According to HSE06, NpMn2Si2 (P4/mmm) has a net magnetic moment of 1.33 μB per atom.
According to r2SCAN, trigonal CsGeSbI6 (P312) has a shear modulus (Hill average) of 3.76 GPa, a Young's modulus (Hill average) of 10.02 GPa, an elastic constant C11 of 18.79 GPa, an elastic constant C12 of 8.84 GPa and an elastic constant C13 of 7.48 GPa.
At the HSE06 level, cubic Sr2LuFeO6 (Fm-3m) (remark: not the ground state) shows a net magnetic moment of 0.30 μB per atom.
At the PBEsol+SOC level, AcCuF6 (R-3m) (remark: not the ground state) shows a largest spin moment on one atom of 1.078 μB and a largest orbital moment on one atom, in size of 0.090 μB.
According to HSE06, triclinic Na3Cu3P2Se2S6 (P1) has a calculated smallest direct gap of 2.993 eV.
According to r2SCAN, rhombohedral Mg4ZnS5 (R3m) has a hole mass (harmonic mean over directions) of 0.678 m_e.
According to PET-OMAD-S+D3(BJ) (machine-learned potential), CuAu-ordered Ga2PAs (P-4m2) (remark: without LO-TO splitting) has a highest zone-center phonon frequency of 352 cm⁻¹.
According to HSE06, tetragonal CuCoSe2 (P-4m2) (remark: not the ground state) has a calculated band gap of 0.00 eV.
According to r2SCAN0, BaCuSbTe3 (P21/m) has a calculated band gap of 1.86 eV.
At the PET-OMat-S (machine-learned potential) level, hexagonal SrAuNi4 (P-6m2) shows a volume of 16.0 Å³ per atom.
At the SevenNet-0 (machine-learned potential) level, Au2CdSnS4 (I-42m) (remark: doubtful: it relaxed to a cell whose proportions differ from the given one's by over 8%; without LO-TO splitting) shows a highest zone-center phonon frequency of 229 cm⁻¹.
At the r2SCAN level, tetragonal Mg5FeNi2O8 (P4/mmm) (remark: not the ground state) shows a net magnetic moment of 0.50 μB per atom.
At the PBEsol level, tetragonal Nb2Ti2BiSb (I4mm) shows a density of states within about 0.2 eV of the Fermi level of 0.805 states/eV per atom.
At the r2SCAN+rVV10 level, HfTiPtS6 (Cm) shows a hole mass (harmonic mean over directions) of 1.042 m_e.
According to PBEsol, Fe3Pt (Cmmm) (on the lattice of Fe3Ni) has a mean distance to the nearest neighbour of 2.348 Å and a mean distance from the Pt site to its 8 nearest neighbours of 2.467 Å.
According to HISS, Nb6MnAl (Pm-3) (remark: without LO-TO splitting) has a highest zone-center phonon frequency of 325 cm⁻¹.